DFT results

At the HSE06//r²SCAN+rVV10 level, the removal of one surface atom as H2O(g) on rearranged configuration of a-SiO<sub>2</sub> with free surface OH after HF adsorption at 0.7 molecules/nm² (1.45 nm² cell) (remark: not checked against measurements; a rebuilt layer, which a real surface needn't reach; an upper bound; one patch of a glass that a learned potential made) shows a ΔE<sub>removal</sub> at the most favorable site found, with any ligands drawn from the surface of 4.88 eV.